According to LDA, silicon-doped wurtzite Al0.75Sc0.25N (6.25% of the cation sites) with 2.08% compensating cation vacancies ((0001) film, in-plane biaxial strain +1%, a single quasi-random Al32Sc12Si3N48 configuration) (remark: not checked against measurements) has a static permittivity perpendicular to c (at fixed strain) of 9.75 and a static permittivity along c (at fixed strain) of 13.63.
At the r2SCAN ΔSCF level, an Y_{Ti} center in anatase TiO2 in I4_1/amd (charge -1, atom: Ti with 6 O at 1.91 to 2.00 Å, 3.1 Å from the defect) (remark: such values missed their lab check, which had only other elements) shows a core-level Ti 2p binding-energy shift (relative to the perfect crystal) of -0.18 eV, an initial-state part of the Ti 2p shift (relative to the perfect crystal) of -0.24 eV and a final-state (screening) part of the Ti 2p shift (relative to the perfect crystal) of 0.06 eV.
At the r2SCAN + Boltzmann transport with a constant mean free path level, YPb3 in Pm-3m (DFT-r2SCAN optimised crystal structure) (remark: this method missed its lab check) shows an apparent carrier density from the size of the mean Hall coefficient at 295 K of 3.53 ×10²² cm⁻³ and a Hall mobility at 295 K per nm of mean free path of 1.76 cm²/(V s).
At the ωB97M-V//ωB97X-D3(BJ) level, the gas-phase dissociation SnH(NMe2)2⁻ → SnH(NMe2) + NMe2⁻ (remark: not checked against measurements) shows a dissociation energy at 0 K of 2.57 eV.
According to HSE06 + Boltzmann transport with a constant mean free path, γ-MoC (DFT-r2SCAN optimised crystal structure) (remark: the same calculation in r2SCAN missed its lab check) has an apparent carrier density from the size of the mean Hall coefficient at 295 K of 1.05 ×10²² cm⁻³ and a Hall mobility at 295 K per nm of mean free path of 2.97 cm²/(V s).
According to HSE06 + Boltzmann transport with a constant mean free path, Lu3Cu4Ge4 in Immm (r2SCAN-relaxed structure, a < b < c) (remark: the same calculation in r2SCAN missed its lab check; a component's sign depends on the scattering that is assumed; so anisotropic that a polycrystal's value can lie far from the mean) has an ordinary weak-field Hall coefficient at 295 K (negative if electron-like) (field along a) of 5.32 ×10⁻¹⁰ m³/C, an ordinary weak-field Hall coefficient at 295 K (negative if electron-like) (field along b) of 7.24 ×10⁻¹⁰ m³/C, an ordinary weak-field Hall coefficient at 295 K (negative if electron-like) (field along c) of 11.1 ×10⁻¹⁰ m³/C and an ordinary weak-field Hall coefficient at 295 K (negative if electron-like) (averaged over directions) of 7.89 ×10⁻¹⁰ m³/C.
At the r2SCAN+rVV10 level, ZnO (wurtzite), Li content 25% and B content 25% of cation sites (zero pressure, one Zn24Li12B12O48 SQS) (remark: not checked against measurements) shows a static permittivity perpendicular to c (at fixed strain) of 8.26 and a static permittivity along c (at fixed strain) of 11.02.
At the rev-vdW-DF2 level, Cl atom adsorbed on Ru(0001) at an O precoverage of 11.8 nm⁻² (cell cross-section 1.02 nm^2) (remark: this method missed its lab check on clean surfaces) shows an adsorption energy (negative if bound) of -2.90 eV and a change in adsorption energy from the clean surface (positive if weaker) of 1.13 eV.